Simulation summary

With DFT (PBEsol), we obtain for As5 B6 Sb1 (space group Pm) (remark: doubtful) an average electron effective mass of 0.29 m0.

With DFT (PBEsol), we obtain for Co9 Ga1 Sc2 (space group P4/mmm) a second-order elastic constant C13 of 171.7 GPa, a second-order elastic constant C33 of 203.9 GPa, a second-order elastic constant C44 of 85.17 GPa, a maximum site-projected spin moment of 1.616 μB, a Poisson's ratio (Hill) of 0.374 and a polycrystalline longitudinal sound velocity of 5.542 km/s.

With PBEsol+D3(BJ), we obtain for Sb2AlP2As (space group I4/mmm) an average volume per atom of 19.6 A^3/atom.

Calculations on Sc4SnGeSe2 (space group P2/m) with PET-OMAD-S (machine-learned potential) yield an average volume per atom of 21.1 A^3/atom.

Calculations on Br1 I1 (space group Cmcm) (biaxially strained by -1% in the (001) plane) with r2SCAN+D3(BJ) (remark: doubtful) yield a hole eff. mass (directional harmonic avg.) of 1.347 m0.

With DFT (PBEsol), we obtain for Heusler FeCo2Ge (space group Fm-3m) (-2% biaxial strain in the (110) plane) an average volume per atom of 11.0 A^3/atom.

Calculations on Ba1 In4 O7 (space group Pmmn) with DFT (PBEsol) yield an average volume per atom of 15.8 A^3/atom.

With TASK, we obtain for NaLiZnS2 (space group P3m1) (on the lattice of NaLiZnSe2) (remark: doubtful) a hole eff. mass (directional harmonic avg.) of 1.033 m0.

Calculations on Hf1 Na1 O5 P1 (space group C2/c) with hybrid DFT (HSE06) (remark: doubtful: two programs disagree under PBEsol) yield an average volume per atom of 12.7 A^3/atom.

Calculations on Cu3 Ge1 Pd4 (space group I4/mmm) (biaxially strained by -1.2% in the (001) plane) with MACE-MPA-0 (machine-learned potential) yield an average volume per atom of 14.0 A^3/atom.

With DFT (PBEsol), we obtain for Cr1 La2 P4 Ru3 (space group P-4m2) a DOS within ~0.2 eV of EF of 0.680 states/eV per atom, a spin polarisation in the vicinity of the Fermi level of -9.93 %, a maximum site-projected spin moment of 2.316 μB, a MAE (positive for easy axis) of 0.153 meV per atom, a uniaxial magnetocrystalline anisotropy constant Ku (positive for easy axis) of 1.487 MJ/m³ and an orbital magnetic moment of the most magnetic element of -0.005 μB.

With GAM, we obtain for CaAgBi (space group P-6m2) (remark: doubtful: it relaxed to a cell whose proportions differ from the given one's by over 8%) an average volume per atom of 29.0 A^3/atom.